Sr3Ce2ThBi6 (C2/m) by HSE → calculated energy gap 0.0 eV